1. BuNH2 adsorbed on bare Co(0001), associative (non-dissociative) adsorption at 1.19 nm⁻²: rev-vdW-DF2 shortest N_ads–Co_surf bond distance 2.09 angstrom